DFT results

At the r2SCAN meta-GGA level, an interstitial hydrogen impurity at the film-substrate interface of Si0.75Ge0.25 on Si(001) (1.69·10¹⁴ at./cm²) (remark: the alloy is an ordered stand-in) shows an energy relative to the main interface site (as an interstitial, in the interior of Si) of 0.02 eV, an energy relative to the main interface site (as an interstitial, in the interface) of 0.00 eV and an energy relative to the main interface site (as an interstitial, in the interior of Si0.75Ge0.25) of 0.03 eV.

At the r2SCAN meta-GGA level, As in place of Si at the interface of Ti5Si3(10-11) on Si(001) (1.69×10¹⁴ per cm²) (remark: another sort of site lies lower; the contact is strongly strained; an idealized interface; this method failed its lab check) shows an energy relative to the main interface site (as an interstitial, in the interior of Ti5Si3) of -0.22 eV and an energy relative to the main interface site (in place of Si, in the interior of Ti5Si3) of -0.03 eV.

According to r2SCAN meta-GGA, C_Si at the NiSi(101)/Si(111) interface (1.95·10¹⁴ at./cm²) (remark: another sort of site lies lower; a lone dopant may differ; an idealized interface; this method failed its lab check) has an energy relative to the main interface site (in place of Si, in the interior of Si) of 0.62 eV, an energy relative to the main interface site (in place of Si, in the sixth atomic layer of Si) of 0.55 eV, an energy relative to the main interface site (in place of Si, in the third atomic layer of Si) of 0.35 eV, an energy relative to the main interface site (in place of Si, in the first atomic layer of Si) of 0.14 eV, an energy relative to the main interface site (in place of Si, in the first atomic layer of NiSi) of 0.00 eV and an energy relative to the main interface site (as an interstitial, in the interface) of -0.20 eV.

At the HSE06 hybrid DFT level, Sb_Si at the IrSi(001)/Si(111) interface (1.3·10¹⁴ at./cm²) (remark: the contact is strongly strained; an idealized interface; the same calculation in r2SCAN failed its lab check) shows an energy relative to the main interface site (in place of Si, in the interior of Si) of 1.00 eV, an energy relative to the main interface site (in place of Si, in the third atomic layer of Si) of 0.48 eV, an energy relative to the main interface site (in place of Si, in the first atomic layer of Si) of 0.00 eV and an energy relative to the main interface site (in place of Si, in the interior of IrSi) of 0.40 eV.

At the HSE06 hybrid DFT level, Sn_Si at the TiSi(101)/Si(001) interface (1.69·10¹⁴ at./cm²) (remark: an idealized interface; the same calculation in r2SCAN failed its lab check) shows an energy relative to the main interface site (in place of Si, in the interior of Si) of 0.34 eV, an energy relative to the main interface site (in place of Si, in the third atomic layer of Si) of 0.24 eV, an energy relative to the main interface site (in place of Si, in the second atomic layer of Si) of 0.21 eV, an energy relative to the main interface site (in place of Si, in the first atomic layer of TiSi) of 0.00 eV and an energy relative to the main interface site (in place of Si, in the interior of TiSi) of 1.55 eV.

At the r2SCAN meta-GGA level, interfacial N_Si in the graded model of SiO2 on Si(001) (1.69·10¹⁴ at./cm²) (remark: another sort of site lies lower; a nearly equal site gives another shift; energies inside the insulator are largely the cost of charging the slab; an idealized interface; this method failed its lab check) shows an energy relative to the main interface site (in place of Si, in the interior of Si) of 1.17 eV, an energy relative to the main interface site (as an interstitial, in the interior of Si) of 1.00 eV, an energy relative to the main interface site (in place of Si, in the sixth atomic layer of Si) of 1.10 eV, an energy relative to the main interface site (in place of Si, in the third atomic layer of Si) of 0.69 eV, an energy relative to the main interface site (in place of Si, in the second atomic layer of Si) of 0.00 eV and an energy relative to the main interface site (in place of Si, in the first atomic layer of Si) of 1.24 eV.

According to r2SCAN meta-GGA, Sb_Ge or Sb_Si at the Si0.75Ge0.25/Si(110) interface (1.19·10¹⁴ at./cm²) (remark: the alloy is an ordered stand-in) has an energy relative to the main interface site (in place of Si, in the interior of Si0.75Ge0.25) of 0.01 eV and an energy relative to the main interface site (in place of Ge, in the interior of Si0.75Ge0.25) of 0.00 eV.

According to r2SCAN meta-GGA, H interstitial at the Al(001)/GaAs(001) interface with As termination of the GaAs (1.56·10¹⁴ at./cm²) (remark: an idealized interface; this method failed its lab check on Si and Ge) has an energy relative to the main interface site (as an interstitial, in the interior of GaAs) of 1.80 eV, an energy relative to the main interface site (as an interstitial, in the interface) of 0.00 eV and an energy relative to the main interface site (as an interstitial, in the interior of Al) of 0.68 eV.

At the HSE06 hybrid DFT level, C substituting for Si at the TiN(001)/Si(001) interface (1.35·10¹⁴ at./cm²) (remark: an idealized interface; the same calculation in r2SCAN failed its lab check) shows an energy relative to the main interface site (in place of Si, in the interior of Si) of 0.87 eV, an energy relative to the main interface site (in place of Si, in the third atomic layer of Si) of 0.38 eV and an energy relative to the main interface site (in place of Si, in the first atomic layer of Si) of 0.00 eV.

At the r2SCAN meta-GGA level, Co_Ni substitutional defect at the interface between NiSi(010) and Si(001) (1.69·10¹⁴ at./cm²) (remark: an idealized interface; this method failed its lab check) shows an energy relative to the main interface site (as an interstitial, in the interior of Si) of 2.57 eV, an energy relative to the main interface site (in place of Ni, in the second atomic layer of NiSi) of 0.06 eV, an energy relative to the main interface site (in place of Ni, in the third atomic layer of NiSi) of 0.00 eV and an energy relative to the main interface site (in place of Ni, in the interior of NiSi) of 0.09 eV.

According to HSE06 hybrid DFT, the Ge/Si(111) heterostructure with an interfacial Ge or Si atom replaced by Te (1.95·10¹⁴ at./cm²) has an energy relative to the main interface site (in place of Si, in the interior of Si) of 0.01 eV, an energy relative to the main interface site (in place of Si, in the third atomic layer of Si) of 0.01 eV, an energy relative to the main interface site (in place of Si, in the second atomic layer of Si) of 0.00 eV and an energy relative to the main interface site (in place of Ge, in the interior of Ge) of 0.23 eV.

At the r2SCAN meta-GGA level, B_Si at the Er3Si5(11-21)/Si(001) interface (1.69·10¹⁴ at./cm²) (remark: another sort of site lies lower; a lone dopant may differ; an idealized interface; this method failed its lab check) shows an energy relative to the main interface site (in place of Si, in the interior of Si) of 0.70 eV, an energy relative to the main interface site (in place of Si, in the seventh atomic layer of Si) of 0.63 eV, an energy relative to the main interface site (in place of Si, in the third atomic layer of Si) of 0.35 eV, an energy relative to the main interface site (in place of Si, in the first atomic layer of Si) of 0.19 eV, an energy relative to the main interface site (in place of Si, in the first atomic layer of Er3Si5) of 0.20 eV and an energy relative to the main interface site (in place of Si, in the second atomic layer of Er3Si5) of 0.14 eV.